Calculated properties

formula & system & theory & remark & Ti 2p3/2 BE (vs. E$_{F}$, one-point calibration to experiment) [eV] \\
\hline
bare, unpassivated (001) surface of the C54 polymorph of TiSi$_{2}$ & surface Ti atom (bonded to 7 Si, and to O of the adsorbate; 0.1 Å above the adsorbate-free surface's top heavy atom; one of 2 alike) beside intact adsorbed RuO4, adsorbate coverage of 0.64 per nm² & PBEsol ΔSCF on r2SCAN+rVV10 geometries & its lab check passed, but had no case like this; the thin slab distorts; the surface is metastable, as it has a lower form; partly dissociated, with a bond stretched by over 18%; its calibration, in a metal, may not carry over; at best metastable, as a reacted form is lower; a bond of the surface opens & 454.11 \\
clean TiN(100) surface & surface Ti atom (bonded to 5 N, and to N of the adsorbate; 0.1 Å below the adsorbate-free surface's top heavy atom) beside intact adsorbed 1,2,4-triazole, adsorbate coverage of 0.86 per nm² & RPBE ΔSCF on r2SCAN+rVV10 geometries & its lab check passed, but had no case like this; its calibration, in a metal, may not carry over & 454.84 \\